Computed values

According to HSE06, the (11-20) BaAgSi surface in P6_3/mmc (8.7 Å film) has a work function φ of 3.1 eV. At the HSE06 level, a neutral vacant N site (Va_N) (site 1 of 5) in Hf8CN7 in P2/m (32-atom cell, from the pure elements) (remark: doubtful: it includes the strain energy of another functional's geometry) shows an E_form of 3.2 eV. At the MACE-MPA-0 (machine-learned potential) level, Ti3GaO6 in R3 shows an E_form of -2.7 eV per atom. According to HSE06, the (010) CuIn2Se3Cl surface in Cm (10.2 Å film) has a γ_surf of 0.4 J m-2. According to r2SCAN-L, a neutral vacant Pt site (Va_Pt) (11-fold site) in Pt5SnP in P4/mmm (28-atom cell, from the pure elements) (remark: doubtful: it includes the strain energy of another functional's geometry) has an E_form of 0.2 eV. At the MS1 level, a sheet of InGaSeTe in P63mc (1 layer) (remark: doubtful) shows a conduction band minimum below the vacuum level of 4.0 eV. According to GAM, the (11-20) PtPdNi2 surface in R-3m (8.0 Å film) (remark: doubtful: it includes the strain energy of another functional's geometry) has a γ_surf of 1.7 J m-2. At the r2SCAN level, Ga8As5SeSb2 in P1 (close pair) shows a cell length a of 10.07 Å, a cell parameter along the b axis of 10.08 Å, a unit cell dimension c of 10.16 Å and a minimum distance between the two selenium atoms of 4.165 Å. At the PBEsol+D3(BJ) level, the (010) In4GaAs3Sb2 surface in Cm (6.6 Å film) shows a conduction band minimum below the vacuum level of 4.4 eV. At the MS1 level, VCo3Ni2 in C2/m (remark: doubtful) shows a net magnetic moment μ of 0.7 μ_B/atom. According to MS-B86bl, the (100) surface of KRh2P2 in I4/mmm (7.8 Å film) has a near-Fermi-level density of states (DOS, window half-width ≈ 0.2 eV) of 0.676 states/eV per atom. At the r2SCAN level, ZrTi2Ir in Ama2 (remark: doubtful: the cell and its end members may not have kept one structure) shows a ΔH_mix relative to Ti3Ir (Pm-3n) and Zr3Ir (Pm-3n) of 45.13 meV per atom.